First-principles data

Q: What does r2SCAN meta-GGA give for CHfN$_{3}$Zr$_{3}$ [No. 38] (on the lattice of Zr3NbCN3)?
A: The near-Fermi-level density of states (DOS, window half-width ≈ 0.2 eV) is 0.263 states/eV per atom.

Q: What does GGA-PBEsol give for the tantalum chromium carbide TaCrC [No. 156] (+1.5% biaxial strain in the (11-20) plane)?
A: The near-Fermi-level density of states (DOS, window half-width ≈ 0.2 eV) is 0.452 states/eV per atom, the Fermi velocity averaged over the Fermi surface is 3.859 10⁵ m/s, the energy relative to the unstrained structure is 8.895 meV/atom and the average in-plane stress (tensile positive) is 7.907 GPa.

Q: What does GGA-PBEsol give for LaY$_{2}$Cu intermetallic [No. 123]?
A: The near-Fermi-level density of states (DOS, window half-width ≈ 0.2 eV) is 1.383 states/eV per atom, the Fermi velocity averaged over the Fermi surface is 2.764 10⁵ m/s, the G$_{VRH}$ is 24.36 GPa, the E$_{VRH}$ is 62.12 GPa, the elastic stiffness coefficient c$_{11}$ is 83.88 GPa and the elastic stiffness coefficient c$_{12}$ is 30.65 GPa.

Q: What does optB88-vdW give for Hf2Ge [I4/mcm] (+3% uniaxial strain along [100]) (remark: doubtful)?
A: The near-Fermi-level density of states (DOS, window half-width ≈ 0.2 eV) is 0.372 states/eV per atom.

Task: estimate the r2SCAN meta-GGA result for BCNi$_{4}$Sc$_{2}$Si$_{2}$ [No. 38].
Answer: near-Fermi-level density of states (DOS, window half-width ≈ 0.2 eV) 0.641 states/eV per atom

Q: What does DFT-LDA give for Al$_{2}$BGaSb$_{4}$ [No. 160]?
A: The near-Fermi-level density of states (DOS, window half-width ≈ 0.2 eV) is 0.033 states/eV per atom.

Q: What does HSE06 hybrid DFT give for Zr$_{2}$TiCu intermetallic [No. 131]?
A: The near-Fermi-level density of states (DOS, window half-width ≈ 0.2 eV) is 0.710 states/eV per atom.

Task: estimate the r2SCAN meta-GGA result for the hafnium zirconium aluminum carbide HfZr$_{2}$AlC$_{4}$ [No. 47].
Answer: near-Fermi-level density of states (DOS, window half-width ≈ 0.2 eV) 0.385 states/eV per atom

Task: estimate the HSE03 result for the lanthanum platinum arsenide LaPtAs [No. 109] (-1.5% biaxial strain in the (110) plane).
Answer: near-Fermi-level density of states (DOS, window half-width ≈ 0.2 eV) 0.368 states/eV per atom, energy relative to the unstrained structure 6.293 meV/atom and average in-plane stress (tensile positive) -3.048 GPa

Task: estimate the r2SCAN+rVV10 result for SSe$_{5}$W$_{3}$ [No. 156].
Answer: near-Fermi-level density of states (DOS, window half-width ≈ 0.2 eV) 0.365 states/eV per atom, G$_{VRH}$ 28.19 GPa, E$_{VRH}$ 69.79 GPa, elastic stiffness coefficient c$_{11}$ 154.2 GPa, elastic stiffness coefficient c$_{12}$ -2.77 GPa and elastic stiffness coefficient c$_{13}$ 27.06 GPa

Q: What does rVV10 give for GaAg$_{3}$ intermetallic [No. 221]?
A: The near-Fermi-level density of states (DOS, window half-width ≈ 0.2 eV) is 0.339 states/eV per atom.

Q: What does r2SCAN meta-GGA give for TiMo$_{7}$ intermetallic [No. 123] (-3% biaxial strain in the (001) plane, other dimensions held)?
A: The near-Fermi-level density of states (DOS, window half-width ≈ 0.2 eV) is 0.460 states/eV per atom, the energy relative to the unstrained structure is 56.90 meV/atom and the average in-plane stress (tensile positive) is -21.00 GPa.